{"compound": "WNbN2Br2", "space_group": "Cm", "method": "PBE+D3(BJ)", "⟨dNN⟩ (Br site, 13-fold coordination) [Å]": 3.068}